Relaxed structures from a DFT study of Bi on Al's site in InAlP2 (P-4m2)

They can include metastable forms and reference structures, such as a clean host or a free molecule. Learned potentials proposed many of the starting structures, and made any amorphous part.

A periodic cell (Al11BiIn12P24, charge +2), relaxed in r2SCAN:
48
Lattice="-4.0164 -8.0328 -5.6938 4.0164 -8.0328 5.6938 -8.0328 4.0164 5.6938" pbc="T T T"
Al -6.1 -6.034 -2.807
P -2.042 -12.053 -1.558
P -6.003 -4.011 -1.568
P -6.029 -8.039 -1.549
P -2 -8.19 -1.403
P -1.998 -3.851 -1.399
In -8.037 -4.098 -0.068
In -8.029 -8.044 0.013
In -4.097 -8.039 0.064
In -4.09 -4.022 0.07
P -0.19 -14.058 1.394
P -7.844 -2.009 1.402
P -8.026 -6.026 1.548
P -4.021 -10.062 1.561
P -0.014 -10.056 1.561
P -4.014 -6.029 1.578
P 0.004 -6.018 1.586
P -4.004 -1.989 1.557
P -0.006 -1.981 1.561
Al -6.032 -10.042 2.83
Al -2.024 -10.026 2.847
Al -10.036 -6.08 2.802
Al -6.028 -6.019 2.849
Bi -10.042 -2.005 2.83
Al -2.006 -6.014 2.862
Al -5.954 -2.007 2.91
Al -2.009 -2.016 2.863
P -6.023 -12.051 4.109
P -6.03 -8.035 4.117
P -1.991 -8.026 4.131
P 1.978 -8.029 4.135
P -2.012 -4.015 4.146
P -6.013 0.012 4.146
P -6.017 -4.023 4.15
In -8.042 -7.954 5.618
In -4.018 -7.951 5.624
In -0.011 -8.03 5.697
In -4.005 -4.008 5.697
In -0.02 -4.014 5.694
In -7.944 -4.001 5.763
In -7.938 -0.001 5.763
P -4.016 -6.022 7.24
P -0.013 -6.024 7.229
P -4.018 -2.011 7.247
Al -6.025 -5.968 8.495
Al -2.012 -6.03 8.527
Al -6.008 -2.007 8.545
In -4.018 -4.09 11.304

A periodic cell (Al11BiIn12P24), relaxed in r2SCAN with forces of up to 0.12 eV/Å left:
48
Lattice="-4.0164 -8.0328 -5.6938 4.0164 -8.0328 5.6938 -8.0328 4.0164 5.6938" pbc="T T T"
Al -6.134 -6.047 -2.874
P -2.046 -12.076 -1.577
P -5.994 -4.048 -1.598
P -6.019 -8.024 -1.542
P -2.004 -8.291 -1.36
P -2.01 -3.745 -1.359
In -7.994 -4.067 -0.06
In -8.029 -8.03 0.005
In -4.063 -8.057 0.065
In -4.073 -3.975 0.057
In 0.042 -3.968 0.07
P -0.29 -14.072 1.361
P -7.714 -2.006 1.358
P 0.013 -6.021 1.536
P -4.047 -10.074 1.586
P -0.002 -10.095 1.57
P -8.013 -6.02 1.554
P -4.008 -6.015 1.559
P -3.948 -1.97 1.587
P 0.048 -1.958 1.591
Al -2.02 -10.05 2.84
Al 1.982 -9.982 2.844
Al -1.983 -6.008 2.825
Bi -10.032 -2.004 2.831
Al -6.046 -10.056 2.865
Al -10.011 -6.079 2.852
Al -6.012 -6.018 2.854
Al -5.924 -1.985 2.874
Al -1.953 -2 2.865
P -6.025 -8.034 4.139
P -1.977 -8.018 4.088
P 1.962 -8.002 4.111
P -6.021 -4.008 4.147
P -2.002 -4.016 4.138
P -6.037 -12.059 4.154
P -6.034 0.015 4.164
In 3.963 -8.086 5.63
In -8.073 -8.003 5.63
In -3.974 -7.983 5.632
In -0.014 -8.034 5.692
In -4.008 -4.013 5.688
In -0.007 -4.02 5.697
In -7.979 -4.058 5.756
P -4.056 -6.022 7.238
P -0.099 -6.028 7.233
P -4.016 -2.009 7.241
Al -2.067 -6.026 8.543
Al -6.023 -2.005 8.53

A periodic cell (Al11BiIn12P24, charge -2), relaxed in r2SCAN with forces of up to 0.10 eV/Å left:
48
Lattice="-4.0164 -8.0328 -5.6938 4.0164 -8.0328 5.6938 -8.0328 4.0164 5.6938" pbc="T T T"
Al -6.169 -6.077 -2.871
Al -1.959 -10.074 -2.772
P -2.007 -12.085 -1.57
P -1.981 -8.106 -1.605
P -6.02 -4.056 -1.606
P -6.022 -8.038 -1.529
P -2.03 -3.514 -1.219
In -3.935 -8.066 -0.057
In -0.04 -8.075 -0.056
In -3.989 -12.065 -0.004
In -8.02 -8.047 0.015
In -8.002 -4.081 -0.024
In -4.104 -3.969 0.077
In 0.037 -3.981 0.083
P -0.388 -14.137 1.364
P -7.621 -2.062 1.372
P -4.041 -10.048 1.546
P -0.048 -10.044 1.529
P 0.005 -6.051 1.504
P -3.993 -6.044 1.525
P -8.007 -6.051 1.562
P -3.931 -1.956 1.612
P 0.09 -1.985 1.601
Bi -10.047 -1.39 2.569
Al -6.043 -10.051 2.845
Al -2.033 -10.035 2.834
Al 1.945 -9.978 2.801
Al -5.992 -6.039 2.835
Al -1.977 -6.026 2.815
Al 1.989 -6.005 2.835
Al -5.892 -2.011 2.894
Al -1.92 -1.994 2.851
P -6.028 -8.047 4.121
P -2.011 -8.019 4.109
P 1.957 -7.986 4.069
P -1.982 -4.022 4.125
P -6.046 -12.046 4.167
P -5.988 -4.036 4.15
P -6.035 0.008 4.17
In 3.932 -8.114 5.641
In -8.02 -8.062 5.708
In -4.035 -8.048 5.701
In -0.007 -8.039 5.676
In -3.982 -4.037 5.698
P -0.132 -6.035 7.242
P -4.026 -2.025 7.241
P -4.058 -6.034 7.251
Al -2.083 -6.016 8.561

A periodic cell (Al11BiIn12P24, charge -1, atomic moments summing to 0.3 μB), relaxed in r2SCAN:
48
Lattice="-4.0164 -8.0328 -5.6938 4.0164 -8.0328 5.6938 -8.0328 4.0164 5.6938" pbc="T T T"
Al -6.157 -6.043 -2.867
P -2.039 -12.093 -1.583
P -6.014 -4.045 -1.586
P -6.021 -8.027 -1.542
P -1.999 -8.341 -1.387
P -2.012 -3.701 -1.385
In -0.047 -12.035 -0.041
In -4.039 -8.064 0.044
In -8.023 -8.029 0.008
In -8 -4.041 -0.03
In -4.057 -3.967 0.041
In 0.026 -3.967 0.04
P -0.342 -14.071 1.382
P -7.666 -2 1.385
P -4 -6.016 1.544
P 0.008 -6.018 1.513
P -4.052 -10.071 1.588
P -0.013 -10.077 1.561
P -8.007 -6.021 1.559
P -3.925 -1.97 1.587
P 0.053 -1.972 1.579
Al -2.023 -10.053 2.843
Al 1.969 -9.96 2.839
Al -10.012 -6.105 2.845
Al -1.979 -6.01 2.819
Bi -10.034 -2.001 2.829
Al -6.046 -10.057 2.877
Al -6.001 -6.026 2.852
Al -5.894 -1.988 2.874
Al -1.937 -1.996 2.861
P -1.985 -8.016 4.088
P 1.962 -7.989 4.106
P -6.004 -4.015 4.141
P -1.994 -4.015 4.132
P -6.047 -12.056 4.172
P -6.026 -8.037 4.154
P -6.025 0.014 4.161
In 3.951 -8.068 5.653
In -3.972 -8.001 5.655
In -0.012 -8.03 5.694
In -7.991 -4.053 5.727
In -3.997 -4.018 5.693
In 0.002 -4.025 5.7
P -4.064 -6.022 7.245
P -0.121 -6.029 7.247
P -4.016 -2.01 7.245
Al -6.033 -2.007 8.522
Al -2.081 -6.021 8.554

A periodic cell (Al11BiIn12P24, charge +1, atomic moments summing to 0.5 μB), relaxed in r2SCAN:
48
Lattice="-4.0164 -8.0328 -5.6938 4.0164 -8.0328 5.6938 -8.0328 4.0164 5.6938" pbc="T T T"
Al -6.111 -6.041 -2.844
P -2.045 -12.066 -1.567
P -5.996 -4.032 -1.582
P -6.023 -8.031 -1.545
P -2.002 -8.251 -1.378
P -2.005 -3.791 -1.378
In -8.014 -4.08 -0.066
In -8.029 -8.036 0.007
In -4.079 -8.048 0.066
In -4.08 -4.001 0.065
P -0.238 -14.061 1.37
P -7.784 -2.006 1.38
P -8.022 -6.022 1.549
P -4.033 -10.067 1.577
P -0.007 -10.073 1.565
P -4.013 -6.022 1.569
P 0.008 -6.017 1.562
P -3.979 -1.982 1.574
P 0.019 -1.97 1.578
Al -6.039 -10.05 2.848
Al -2.02 -10.041 2.845
Al -10.025 -6.083 2.827
Al -1.995 -6.012 2.844
Bi -10.04 -2.005 2.837
Al -6.023 -6.018 2.85
Al -5.943 -1.997 2.891
Al -1.983 -2.008 2.865
P -6.03 -12.058 4.131
P -6.026 -8.034 4.126
P -1.98 -8.024 4.109
P 1.973 -8.015 4.124
P -6.021 -4.015 4.149
P -2.006 -4.016 4.141
P -6.024 0.013 4.154
In -8.057 -7.973 5.62
In -3.995 -7.966 5.624
In -0.009 -8.033 5.697
In -4.006 -4.01 5.692
In -0.014 -4.016 5.698
In -7.964 -4.026 5.761
In -7.966 0.025 5.762
P -4.037 -6.023 7.237
P -0.054 -6.027 7.234
P -4.017 -2.01 7.243
Al -6.037 -5.964 8.516
Al -2.04 -6.029 8.533
Al -6.015 -2.007 8.538
In -4.04 -4.08 11.316

A periodic cell (Al11BiIn12P24, charge -2), relaxed in r2SCAN with forces of up to 0.15 eV/Å left:
48
Lattice="-4.0164 -8.0328 -5.6938 4.0164 -8.0328 5.6938 -8.0328 4.0164 5.6938" pbc="T T T"
Al -6.096 -6.044 -2.998
P -6.049 -4.074 -1.685
P -2.016 -12.043 -1.588
P -6.029 -7.995 -1.589
P -1.995 -8.174 -1.473
P -2.055 -3.771 -1.429
In -8.076 -4.061 -0.136
In -8.021 -7.984 -0.039
In -4.039 -7.991 -0.034
In -4.131 -3.902 -0.006
In -0.071 -12.113 0.05
P -7.131 -1.991 0.831
P -0.032 -10.055 1.545
P -4.066 -10.015 1.529
P -8.019 -5.986 1.534
P -4.016 -5.967 1.5
P 0.024 -5.964 1.468
P -0.094 -14.07 1.567
P -3.951 -1.954 1.633
P 0.07 -1.932 1.55
Al -1.971 -5.951 2.747
Al -6.067 -10.023 2.825
Al -2.049 -10.027 2.826
Al -10.017 -6.031 2.847
Al -6.005 -6.005 2.821
Al 1.983 -5.992 2.818
Al -1.923 -1.961 2.819
Bi -9.182 -1.938 2.842
Al 1.938 -9.97 2.853
Al -6.073 -1.963 2.89
P -2.008 -7.934 4.008
P -6.13 -12.022 4.118
P -6.111 -8.014 4.113
P 1.946 -7.974 4.103
P -6.012 -4.02 4.125
P -1.989 -3.981 4.098
P -6.029 0.077 4.133
In -4.043 -7.94 5.561
In -0.074 -8.052 5.678
In 3.918 -7.95 5.708
In -8.013 -4.027 5.698
In -3.999 -4.013 5.658
In 0 -4.002 5.671
In -8.033 0.102 5.68
P -4.091 -6.012 7.227
P -0.125 -6.013 7.198
P -4.042 -1.981 7.198
Al -2.078 -5.985 8.51

A periodic cell (Al11BiIn12P24, charge -2), relaxed in r2SCAN with forces of up to 0.12 eV/Å left:
48
Lattice="-4.0164 -8.0328 -5.6938 4.0164 -8.0328 5.6938 -8.0328 4.0164 5.6938" pbc="T T T"
Al -6.163 -6.062 -2.891
Al -1.97 -10.055 -2.774
P -2.028 -12.072 -1.585
P -1.986 -8.076 -1.629
P -6.033 -8.03 -1.55
P -6.042 -4.045 -1.608
P -2.048 -3.363 -1.108
In -3.942 -8.067 -0.082
In -0.059 -8.065 -0.067
In -0.02 -12.069 -0.006
In -8.028 -8.031 -0.005
In -8.027 -4.059 -0.019
In -4.134 -3.976 0.08
In 0.037 -3.968 0.09
P -0.348 -14.121 1.368
P -7.714 -2.04 1.404
P -4.055 -10.044 1.529
P -0.064 -10.037 1.513
P -4.011 -6.053 1.516
P -0.007 -6.042 1.495
P -8.02 -6.043 1.552
P 0.079 -1.964 1.604
P -3.983 -1.948 1.608
Bi -10.077 -1.28 2.656
Al -6.052 -10.04 2.836
Al -2.046 -10.033 2.818
Al 1.942 -10.002 2.769
Al -6.007 -6.036 2.832
Al -1.992 -6.022 2.8
Al 1.981 -5.988 2.819
Al -1.952 -1.988 2.828
Al -5.939 -1.993 2.89
P 1.958 -7.977 4.035
P -6.035 -8.041 4.129
P -2.011 -8.02 4.09
P -6.005 -4.028 4.141
P -2.002 -4.015 4.104
P -6.054 -12.04 4.15
P -6.053 0.025 4.164
In 3.922 -8.105 5.628
In -4.016 -8.042 5.681
In 0.002 -8.045 5.65
In -3.995 -4.022 5.683
In 0.005 -4.029 5.673
P -4.055 -6.026 7.228
P -0.126 -6.036 7.22
P -4.033 -2.008 7.224
Al -2.081 -6.007 8.541

A periodic cell (Al11BiIn12P24, charge -2), relaxed in r2SCAN:
48
Lattice="-4.0164 -8.0328 -5.6938 4.0164 -8.0328 5.6938 -8.0328 4.0164 5.6938" pbc="T T T"
Al -6.167 -6.042 -2.863
P -2.037 -12.104 -1.585
P -6.022 -4.041 -1.587
P -6.019 -8.031 -1.548
P -2 -8.365 -1.407
P -2.021 -3.675 -1.399
In -0.049 -12.042 -0.031
In -4.03 -8.069 0.031
In -8.016 -8.03 0.007
In -8 -4.035 -0.015
In -4.059 -3.964 0.032
In 0.012 -3.964 0.025
P -0.351 -14.071 1.401
P -7.651 -1.998 1.401
P -3.994 -6.019 1.534
P 0.006 -6.019 1.497
P -4.056 -10.072 1.586
P -0.021 -10.072 1.559
P -7.996 -6.029 1.563
P -3.919 -1.971 1.588
P 0.057 -1.978 1.575
Al -2.029 -10.05 2.843
Al 1.961 -9.944 2.835
Al -10.007 -6.123 2.839
Al -1.977 -6.013 2.813
Bi -10.032 -1.995 2.837
Al -6.045 -10.056 2.882
Al -5.99 -6.032 2.853
Al -5.882 -1.988 2.879
Al -1.931 -1.998 2.855
P -1.99 -8.014 4.091
P 1.957 -7.979 4.106
P -5.996 -4.019 4.139
P -1.99 -4.018 4.125
P -6.05 -12.049 4.186
P -6.024 -8.039 4.163
P -6.022 0.016 4.163
In 3.941 -8.062 5.663
In -3.971 -8.002 5.672
In -0.015 -8.028 5.697
In -7.999 -4.058 5.71
In -3.989 -4.019 5.691
In 0.005 -4.028 5.7
P -4.014 -2.011 7.246
P -4.063 -6.014 7.253
P -0.13 -6.027 7.253
Al -6.039 -2.009 8.514
Al -2.084 -6.015 8.566

A periodic cell (Al23BiIn24P48, charge +2), relaxed in r2SCAN:
96
Lattice="0 8.0328 11.3876 8.0328 -12.0491 0 8.0328 12.0491 0" pbc="T T T"
In 8.052 -0.01 0.002
In 12.037 -0.013 0.002
P 7.841 -10.034 1.398
P 4.219 2.011 1.395
P 8.028 -6.017 1.543
P 4.026 -2.014 1.549
P 8.05 2.009 1.532
P 12.037 2.009 1.531
P 4.024 6.03 1.545
P 8.035 6.021 1.55
P 12.053 6.023 1.55
P 8.027 10.033 1.547
P 8.036 -2.007 1.552
P 12.05 -2.009 1.554
Al 6.019 -6.016 2.843
Al 10.041 -5.946 2.797
Al 6.036 -2.017 2.846
Al 10.041 -1.998 2.844
Bi 2.014 2.01 2.826
Al 6.033 6.034 2.842
Al 10.043 6.015 2.838
Al 6.017 10.033 2.846
Al 10.041 9.962 2.798
Al 6.112 2.009 2.899
Al 10.043 2.009 2.854
Al 13.975 2.01 2.896
P 6.028 -4.017 4.14
P 10.045 -4 4.148
P 6.041 -0.008 4.144
P 10.043 0.003 4.137
P 14.048 -0.006 4.143
P 6.041 4.027 4.141
P 10.044 4.015 4.131
P 14.049 4.026 4.142
P 6.028 8.032 4.14
P 10.044 8.015 4.144
P 2.011 4.192 4.283
P 10.042 11.876 4.282
In 8.03 -4.007 5.688
In 8.056 0.002 5.704
In 12.032 0.004 5.702
In 8.058 4.016 5.699
In 12.031 4.017 5.698
In 4.026 8.042 5.688
In 8.032 8.02 5.688
In 12.055 8.02 5.688
In 4.107 -0.008 5.761
In 4.109 4.032 5.757
In 15.979 4.032 5.759
In 7.947 12.043 5.761
P 8.028 -2.01 7.243
P 8.033 2.009 7.241
P 12.056 2.01 7.24
P 8.04 6.02 7.236
P 12.045 6.02 7.236
P 4.023 10.041 7.241
P 8.026 -5.998 7.259
P 4.016 2.014 7.256
P 4.027 6.05 7.258
P 8.034 10.017 7.252
P 12.05 10.016 7.253
P 8.037 14.064 7.257
Al 6.027 -2.016 8.539
Al 10.041 -2.009 8.513
Al 6.034 2.022 8.541
Al 10.043 2.026 8.524
Al 2.009 6.015 8.534
Al 6.045 6.02 8.539
Al 10.041 6.022 8.535
Al 14.038 6.018 8.538
Al 6.021 10.038 8.538
Al 10.041 10.036 8.549
Al 6.018 14.07 8.542
Al 10.042 14.062 8.557
P 5.999 0.004 9.815
P 10.045 0.001 9.806
P 2.013 4.021 9.837
P 6.028 4.019 9.837
P 10.045 4.017 9.833
P 14.06 4.019 9.838
P 2.012 8.035 9.816
P 6.059 8.03 9.823
P 10.045 8.026 9.83
P 14.032 8.025 9.825
P 10.045 12.049 9.826
P 6.056 12.053 9.816
In 8.025 0.092 11.307
In 4.034 7.947 11.316
In 4.03 12.139 11.309
In 8.023 19.995 11.317
In 4.023 4.002 11.381
In 8.039 4.035 11.377
In 12.05 4.033 11.378
In 8.047 12.06 11.385
In 12.041 12.061 11.385
In 8.034 16.05 11.38

A periodic cell (Al23BiIn24P48), relaxed in r2SCAN:
96
Lattice="0 8.0328 11.3876 8.0328 -12.0491 0 8.0328 12.0491 0" pbc="T T T"
In 4.017 -4.028 -0.001
In 8.028 -4.009 0.001
In 12.053 -4.003 -0.001
In 8.037 0.003 0.006
In 12.041 0 0.006
P 7.774 -10.037 1.363
P 4.28 2.017 1.359
P 8.078 2.015 1.546
P 11.998 2.011 1.544
P 8.024 6.014 1.543
P 12.052 6.011 1.545
P 8.031 -6.014 1.553
P 4.014 -2.027 1.557
P 8.027 -2.002 1.552
P 12.053 -2.001 1.557
P 4.012 6.041 1.55
P 8.036 10.023 1.562
Al 6.02 -6.021 2.847
Al 10.037 -5.893 2.846
Al 10.037 -1.953 2.843
Al 6.098 2.01 2.847
Al 13.978 2.006 2.841
Al 6.02 6.026 2.846
Al 10.036 5.969 2.831
Al 6.022 -2.013 2.854
Bi 2.011 2.009 2.887
Al 10.037 2.007 2.86
Al 10.04 9.911 2.856
Al 6.023 10.036 2.855
P 10.038 -3.921 4.149
P 6.026 -0.001 4.144
P 14.054 0 4.144
P 6.025 4.019 4.142
P 10.042 3.996 4.145
P 14.059 4.015 4.133
P 10.039 7.932 4.146
P 6.027 -4.019 4.15
P 10.043 0.02 4.158
P 6.021 8.029 4.15
P 2.01 4.355 4.322
P 10.04 11.714 4.332
In 8.035 -4.011 5.701
In 4.06 -0.047 5.746
In 8.031 0 5.702
In 12.051 -0.001 5.706
In 8.037 4.011 5.689
In 12.05 4.013 5.686
In 4.058 4.075 5.74
In 16.025 4.076 5.734
In 4.011 8.041 5.699
In 8.034 8.021 5.695
In 12.046 8.02 5.694
In 7.988 12.002 5.748
P 4.005 2.018 7.219
P 8.027 2.01 7.243
P 12.056 2.013 7.243
P 8.04 6.011 7.239
P 12.04 6.01 7.24
P 8.038 14.071 7.215
P 8.011 -5.989 7.288
P 8.03 -2.006 7.252
P 4.039 6.065 7.288
P 4.013 10.041 7.258
P 8.013 10 7.282
P 12.063 9.999 7.278
Al 10.035 -2.005 8.545
Al 6.006 2.02 8.518
Al 10.039 2.015 8.531
Al 6.05 6.019 8.547
Al 10.039 6.015 8.541
Al 14.027 6.026 8.549
Al 10.038 10.029 8.549
Al 6.04 14.076 8.52
Al 10.035 14.064 8.528
Al 6.03 -2.021 8.555
Al 2.007 6.03 8.551
Al 6.012 10.026 8.559
P 5.994 0.018 9.798
P 10.039 0.011 9.831
P 2.01 4.015 9.832
P 6.021 4.01 9.835
P 10.039 4.011 9.841
P 14.059 4.018 9.836
P 2.005 8.036 9.844
P 6.048 8.008 9.827
P 10.038 8.02 9.837
P 14.028 8.018 9.831
P 6.054 12.071 9.794
P 10.042 12.053 9.816
In 7.998 0.06 11.333
In 4.04 7.972 11.349
In 4.048 12.114 11.33
In 16.037 7.972 11.353
In 8.036 12.049 11.374
In 12.044 12.048 11.375
In 8.034 16.057 11.385

A periodic cell (Al23BiIn24P48, charge -1, atomic moments summing to 0.5 μB), relaxed in r2SCAN:
96
Lattice="0 8.0328 11.3876 8.0328 -12.0491 0 8.0328 12.0491 0" pbc="T T T"
In 4.032 0.011 0.034
In 4.047 4.004 0.009
P 7.757 -10.032 1.33
P 8.044 -6 1.543
P 4.024 -2.042 1.538
P 8.035 -1.994 1.536
P 12.058 -1.997 1.537
P 4.069 2.015 1.527
P 8.04 2.017 1.545
P 11.993 2.017 1.542
P 4.027 6.049 1.529
P 8.037 6.005 1.531
P 12.057 6.009 1.53
P 8.049 10.007 1.553
Al 6.027 -6.02 2.837
Al 10.064 -5.828 2.83
Al 6.027 -2.016 2.839
Al 10.045 -1.924 2.831
Al 6.025 2.009 2.81
Al 10.018 2.009 2.842
Al 13.99 2.011 2.832
Al 10.044 5.939 2.827
Al 6.027 6.029 2.834
Al 10.063 9.846 2.843
Al 6.029 10.035 2.842
Bi 1.633 2.008 3.219
P 6.035 -4.019 4.142
P 10.046 -3.869 4.148
P 6.039 -0.003 4.126
P 10.049 0.037 4.15
P 14.065 -0.005 4.13
P 6.039 4.018 4.125
P 10.045 3.977 4.146
P 14.065 4.023 4.128
P 10.045 7.882 4.149
P 6.034 8.031 4.142
P 2.049 4.498 4.341
P 10.079 11.576 4.351
In 8.026 -7.982 5.706
In 8.043 -4.016 5.698
In 4.078 -0.07 5.73
In 8.036 -0.004 5.688
In 12.065 -0.005 5.691
In 8.035 4.015 5.685
In 12.061 4.017 5.678
In 4.077 4.093 5.725
In 4.022 8.044 5.694
In 8.041 8.029 5.698
In 12.054 8.023 5.689
In 8.021 12.001 5.718
P 3.999 2.015 7.188
P 8.034 2.007 7.234
P 12.061 2.012 7.232
P 8.036 6.014 7.242
P 12.044 6.011 7.237
P 8.041 14.065 7.212
P 8.01 -5.993 7.29
P 8.04 -2.006 7.25
P 4.049 6.072 7.294
P 4.02 10.046 7.257
P 8.004 10.005 7.291
P 12.078 9.993 7.291
Al 6.003 2.018 8.495
Al 10.05 2.009 8.527
Al 2.011 6.036 8.548
Al 10.04 6.02 8.534
Al 14.034 6.032 8.547
Al 10.038 10.028 8.543
Al 6.043 14.062 8.52
Al 10.036 14.056 8.516
Al 6.046 -2.028 8.564
Al 10.043 -2.004 8.551
Al 6.047 6.042 8.562
Al 6.011 10.025 8.576
P 6.009 0.024 9.787
P 10.068 0.013 9.831
P 2.015 4.01 9.82
P 6.032 4.008 9.812
P 10.046 4.014 9.825
P 14.065 4.016 9.818
P 2.033 8.035 9.846
P 10.044 8.022 9.836
P 14.047 8.013 9.838
P 6.029 12.066 9.812
P 10.045 12.05 9.816
P 6.025 8.022 9.86
In 8.026 0.067 11.319
In 8.037 20.019 11.349
In 4.03 4.003 11.363
In 8.033 4.029 11.371
In 12.064 4.028 11.365
In 8.035 8.05 11.385
In 12.052 8.046 11.386
In 8.028 12.039 11.361
In 12.057 12.043 11.363
In 8.036 16.049 11.369

A periodic cell (Al23BiIn24P48, charge +1, atomic moments summing to 0.5 μB), relaxed in r2SCAN:
96
Lattice="0 8.0328 11.3876 8.0328 -12.0491 0 8.0328 12.0491 0" pbc="T T T"
In 12.049 -4.004 0
In 8.042 -0.004 0.008
In 12.039 -0.005 0.008
In 8.028 8.021 0.001
P 7.787 -10.033 1.375
P 4.258 2.013 1.373
P 8.065 2.011 1.541
P 12.012 2.012 1.542
P 8.026 -6.015 1.553
P 4.018 -2.019 1.557
P 8.031 -2.006 1.556
P 12.044 -2.006 1.558
P 4.015 6.034 1.553
P 8.03 6.018 1.552
P 12.048 6.02 1.55
P 8.03 10.028 1.558
Al 6.015 -6.021 2.849
Al 10.036 -5.919 2.826
Al 6.026 6.032 2.847
Al 10.039 5.995 2.842
Al 10.039 9.941 2.832
Al 6.015 10.038 2.85
Al 6.028 -2.013 2.852
Al 10.036 -1.977 2.852
Bi 2.007 2.013 2.852
Al 6.106 2.011 2.872
Al 10.038 2.008 2.859
Al 13.97 2.01 2.871
P 6.023 -4.018 4.145
P 6.032 -0.002 4.147
P 14.052 -0.001 4.145
P 6.032 4.024 4.143
P 10.039 4.004 4.141
P 14.05 4.02 4.145
P 6.024 8.034 4.144
P 10.042 -3.962 4.157
P 10.042 0.013 4.153
P 10.04 7.978 4.151
P 2.009 4.28 4.311
P 10.041 11.796 4.315
In 8.027 -4.007 5.696
In 8.041 0 5.706
In 12.043 0.003 5.707
In 8.045 4.016 5.697
In 12.034 4.015 5.695
In 16 4.055 5.75
In 4.022 8.044 5.698
In 8.03 8.02 5.696
In 12.05 8.02 5.695
In 4.083 -0.026 5.76
In 4.082 4.055 5.753
In 7.965 12.026 5.758
P 4.008 2.018 7.241
P 8.029 2.011 7.245
P 12.049 2.013 7.246
P 8.038 6.015 7.242
P 12.039 6.013 7.24
P 8.036 14.071 7.241
P 8.015 -5.992 7.276
P 8.028 -2.008 7.252
P 4.027 6.058 7.277
P 4.017 10.044 7.254
P 8.021 10.01 7.268
P 12.053 10.008 7.27
Al 6.026 -2.019 8.548
Al 10.037 -2.008 8.535
Al 6.018 2.024 8.532
Al 10.037 2.02 8.535
Al 2.003 6.023 8.548
Al 6.044 6.022 8.544
Al 10.038 6.021 8.542
Al 14.029 6.022 8.545
Al 6.025 14.075 8.532
Al 10.037 14.064 8.548
Al 6.015 10.032 8.552
Al 10.035 10.034 8.553
P 5.994 0.012 9.805
P 10.04 0.004 9.825
P 2.006 4.019 9.841
P 6.025 4.018 9.839
P 10.042 4.017 9.841
P 14.056 4.019 9.838
P 2.004 8.035 9.839
P 6.054 8.02 9.828
P 10.04 8.025 9.84
P 14.027 8.021 9.828
P 6.052 12.065 9.805
P 10.039 12.052 9.828
In 8.005 0.079 11.321
In 4.038 7.96 11.334
In 16.038 7.96 11.338
In 4.04 12.127 11.322
In 4.018 4.006 11.386
In 8.033 4.028 11.386
In 8.037 12.056 11.384
In 12.042 12.055 11.384

A periodic cell (Al11BiIn12P24, charge +2), relaxed in HSE06 with forces of up to 0.12 eV/Å left:
48
Lattice="-4.0164 -8.0328 -5.6938 4.0164 -8.0328 5.6938 -8.0328 4.0164 5.6938" pbc="T T T"
Al -6.093 -6.034 -2.816
P -2.036 -12.052 -1.557
P -6.005 -4.017 -1.565
P -6.024 -8.035 -1.549
P -2.003 -8.167 -1.42
P -2.004 -3.877 -1.419
In -8.034 -4.093 -0.063
In -8.027 -8.043 0.009
In -4.092 -8.036 0.067
In -4.087 -4.018 0.07
P -0.154 -14.057 1.411
P -7.879 -2.006 1.419
P -8.028 -6.024 1.546
P -4.024 -10.059 1.559
P -0.009 -10.055 1.556
P -4.016 -6.024 1.571
P 0.003 -6.018 1.574
P -4.005 -1.988 1.555
P -0.001 -1.987 1.557
Al -6.033 -10.045 2.836
Al -2.022 -10.033 2.845
Al -10.035 -6.077 2.808
Bi -10.043 -2.006 2.839
Al -6.028 -6.02 2.85
Al -2.005 -6.014 2.86
Al -5.96 -2.006 2.901
Al -2.006 -2.014 2.861
P -6.025 -12.055 4.121
P -6.029 -8.035 4.125
P -1.99 -8.03 4.127
P 1.984 -8.028 4.137
P -2.012 -4.013 4.146
P -6.019 0.008 4.147
P -6.021 -4.019 4.15
In -8.041 -7.957 5.622
In -4.011 -7.954 5.623
In -0.009 -8.028 5.696
In -4.005 -4.007 5.699
In -0.016 -4.016 5.695
In -7.95 -4.003 5.761
In -7.948 -0.002 5.758
P -4.022 -6.025 7.237
P -0.015 -6.025 7.231
P -4.02 -2.008 7.244
Al -6.026 -5.97 8.502
Al -2.015 -6.031 8.528
Al -6.012 -2.006 8.545
In -4.019 -4.09 11.314

A periodic cell (Al11BiIn12P24, charge +1, net moment 1 μB), relaxed in HSE06:
48
Lattice="-4.0164 -8.0328 -5.6938 4.0164 -8.0328 5.6938 -8.0328 4.0164 5.6938" pbc="T T T"
Al -6.107 -6.039 -2.843
P -2.037 -12.064 -1.567
P -6.003 -4.032 -1.574
P -6.024 -8.031 -1.544
P -2.002 -8.237 -1.384
P -2.003 -3.805 -1.385
In -8.018 -4.079 -0.058
In -8.028 -8.034 0.007
In -4.076 -8.05 0.065
In -4.075 -3.995 0.064
P -0.227 -14.063 1.378
P -7.801 -2.007 1.384
P -4.034 -10.068 1.571
P -0.003 -10.069 1.559
P -8.024 -6.022 1.551
P -4.011 -6.02 1.561
P 0.005 -6.017 1.553
P -3.982 -1.978 1.569
P 0.019 -1.974 1.57
Al -6.039 -10.05 2.849
Al -2.018 -10.044 2.843
Al -10.029 -6.077 2.831
Al -1.995 -6.012 2.846
Bi -10.04 -2.006 2.838
Al -6.02 -6.02 2.85
Al -5.948 -1.997 2.883
Al -1.984 -2.008 2.862
P -6.032 -12.056 4.137
P -6.028 -8.035 4.132
P -1.988 -8.026 4.112
P 1.978 -8.017 4.124
P -6.019 -4.014 4.147
P -2.009 -4.014 4.145
P -6.024 0.009 4.153
In -8.054 -7.979 5.628
In -3.995 -7.971 5.63
In -0.009 -8.028 5.693
In -4.008 -4.01 5.696
In -0.01 -4.021 5.696
In -7.964 -4.025 5.756
In -7.967 0.023 5.758
P -4.035 -6.024 7.237
P -0.051 -6.027 7.235
P -4.02 -2.006 7.241
Al -6.036 -5.969 8.52
Al -2.037 -6.028 8.536
Al -6.019 -2.007 8.538
In -4.04 -4.076 11.322
